Simulation summary

1. CoO2 (I-42d): r²SCAN+U calculated energy band gap 1.63 eV
2. Nb4V12BeB9 (P4/mcc), (102) surface: DFT-r2SCAN vacuum work function 4.21 eV
3. Ba2CuSe3 (Amm2): DFT-r2SCAN ρ_calc 5.41 g/cm3, E_compound − E_competing phases 104 meV atom⁻¹, cohesive energy per atom 4.16 eV per atom
4. TaZn (Pnma): DFT-r2SCAN ρ_calc 13.03 g/cm3, E_compound − E_competing phases 124 meV atom⁻¹, cohesive energy per atom 4.73 eV per atom, density of states at the Fermi energy 0.61 per eV per atom
5. NiFeHfO5 (Cc): r²SCAN+U ρ_calc 7.00 g/cm3, E_compound − E_competing phases 163 meV atom⁻¹
6. Li10Ni4GeO11 (P-1): r²SCAN+U ρ_calc 3.65 g/cm3, E_compound − E_competing phases 83 meV atom⁻¹
7. Sc2Sn2O5 (C2/c): r²SCAN+rVV10 net magnetization 0.00 μB per atom
8. Li22Mg5Mn4N18 (P1): r²SCANh (remark: the magnetic order is undecided) net magnetization 0.12 μB per atom
9. LiSrCuO2 (Cm): DFT-r2SCAN formation energy from the elements -1.95 eV per atom
10. PaSb (R-3m): r²SCAN+rVV10 bulk modulus B0 79 GPa
11. V2O2(AsO4) (P212121): r²SCAN+U bulk modulus B0 125 GPa
12. NbMn2AlC2 (P63/mmc): DFT-r2SCAN shear modulus of elasticity 118 GPa, elastic modulus (E) 291 GPa